the reaction Ru(C2H5)Cp(CO)2* → Ru(cyclo[CCHCHCHCH])(C2H5)(CO)2* + H* on Ru(0001) precovered with 10.1 H per nm², 1.59 nm² cell
functional: harmonic transition-state theory on rev-vdW-DF2
remark: this method missed its lab check on clean surfaces' barriers; the search may have missed a lower arrangement of the layer; may be too fast, as any rise to the separated fragments isn't counted
log10 of the forward rate constant in s⁻¹ (200 °C): 9.3
log10 of the forward rate constant in s⁻¹ (300 °C): 9.8
log10 of the forward rate constant in s⁻¹ (400 °C): 10.2
log10 of the reaction probability per collision from the gas (300 °C, if the layer doesn't block it): 0.0

Ta2O5 (amorphous), one Ar atom
functional: transition-state theory on rev-vdW-DF2 on r²SCAN+rVV10 geometries
remark: not checked against measurements; a learned potential made the glass; uncertain by an order of magnitude or more; a real film may be far more permeable; in some cells one of the path's saddles is unconfirmed, so the barrier may be too low
log10 of the permeability in mol/(m s Pa) (dilute gas, 25 °C, median over 5 cells): -72.0
log10 of the permeability in mol/(m s Pa) (dilute gas, 200 °C, median over 5 cells): -50.7
log10 of the permeability in mol/(m s Pa) (dilute gas, 400 °C, median over 5 cells): -39.9

amorphous InGaZnO4 with 6.9 OH per nm², reaction O-H* + Hf(NMe2)4 → O-Hf(NMe2)3* + HNMe2 (Hf(NMe2)4 = tetrakis(dimethylamido)hafnium) at a full inhibitor layer of (dimethylamino)trimethylsilane (bound by SiMe3(NMe2) + H* → SiC3H9* + C2H7N; 3.4 per nm²), less one molecule per cell,, 1.16 nm² cell
functional: r²SCAN+rVV10
remark: one patch of a glass that a learned potential made; the slab has a lower form
Bader charge of the reacting O atom at the transition state: -1.30 e
Bader charge of the reacting H atom at the transition state: 0.53 e
Bader charge of the reacting Hf atom at the transition state: 2.49 e
Bader charge of the reacting N atom at the transition state: -1.27 e

SiCl2SiCl3 adspecies on the Si termination of TaSi2(10-12)
functional: r²SCAN+rVV10//rev-vdW-DF2
remark: the same calculation in rev-vdW-DF2 missed its lab check
formation energy (against HCl(g), SiH4(g) and H2(g)): -5.25 eV

gas-phase dissociative electron attachment e⁻ + Ru(EtCp)Et(CO) → Ru(EtCp)(CO) + C2H5⁻
functional: ωB97M-V//ωB97X-D3(BJ)
remark: not checked against measurements
thermochemical threshold energy at 0 K: 3.19 eV

Ca-doped, O-deficient tetragonal HfO2 (P42/nmc) with Ca on 3.12% of cation sites and compensating vacancies on 1.56% of O sites, in-plane lattice fixed to the polar phase's (111) plane at -1% biaxial strain, most stable orientation of this phase, one Hf31CaO63 special quasirandom structure
functional: r²SCAN+rVV10
remark: not checked against measurements; the tetragonal cell is distorted, and is tetragonal only on average
mean optical permittivity: 4.69

gas-phase dissociation SnH2(OMe) → SnH2 + OCH3
functional: PBE0-D3(BJ)//ωB97X-D3(BJ)
remark: not checked against measurements
bond dissociation energy at 0 K: 2.09 eV

aqueous oxidation of the Si-Si bond of SiH3-SiH3 (a cluster model of silicon) by H2O2 with HCl, 1 mol dm⁻³ preassociated etchant, 3 further water molecules treated explicitly, oxidation in one elementary step
functional: PBE0-D3(BJ)/SMD//B3LYP-D4
remark: this method missed its lab check
Gibbs energy of the reactant complex relative to the separated reactants (25 °C): 31.9 kJ/mol
Gibbs energy of the transition state relative to the separated reactants (2 Si-O bonds form, Si-Si breaks, O-O breaks and H transfer, 25 °C): 124.0 kJ/mol
Gibbs energy of the product complex relative to the separated reactants (25 °C): -454.5 kJ/mol